Task: estimate the HISS result for a Si dangling bond (backed by three C) near the interface of SiO2 on 4H-SiC(11-20) (0.8 Å into the 4H-SiC from interface 2, total charge 0, reaction: Si• + H2 → Si-H + H) (remark: one path at one site in one model; the same calculation in HSE06 missed its lab check).
Answer: ΔE_rxn (separated reactants → separated products) 0.77 eV

Task: estimate the HSE result for a Si dangling bond (backed by three Si, a centre of the Pb family) near the interface of SiO2 on (110) silicon (0.7 Å into the Si from interface 2, total charge 0, reaction: Si• + H2 → Si-H + H) (remark: one path at one site in one model; the bonds that change differ from those named; this method missed its lab check).
Answer: ΔE_rxn (separated reactants → separated products) 1.17 eV